Calculated properties

Task: estimate the r²SCAN+D3(BJ)-ATM result for a substitutional Te impurity at the As site in AsIn₃NP (P3m1) (1 in 9).
Answer: density of states within about 0.4 eV of the Fermi level 0.073 states/eV per atom

Q: What does PBEsol give for the (11-20) surface plane of CuPt-ordered In₀.₅Al₀.₅P (R3m) (4.0 Å film)?
A: The ionization potential is 5.8 eV.

Q: What does PBEsol give for a substitutional Nb impurity at the Ti site in TiNF (titanium nitride fluoride) (I4₁md) (1 in 10)?
A: The lattice constant a is 3.879 Å, the lattice constant c is 9.898 Å, the mean distance from the doped site to its 5 nearest neighbours is 1.978 Å and the change in volume per atom is 1.237 %.

Q: What does PBE give for CGe₃Si₄ (P3m1) (remark: doubtful: the cell and its end members may not have kept one structure)?
A: The energy of mixing from SiC and SiGe in the P63mc structure is 332.6 meV/atom.